Formula	Case	Theory	Remark	Stable charge with the Fermi level at the VBM of GaAs [e]	Stable charge with the Fermi level at the CBM of GaAs [e]
Ga dangling bond (two As and one O neighbours) near the interface of Al2O3 on Ga-terminated GaAs(001)	0.7 Å from interface 1 into the GaAs, whose upper (001) face is cation-terminated and abuts Al2O3	HISS	one site in one model; shallow levels aren't counted	1	-1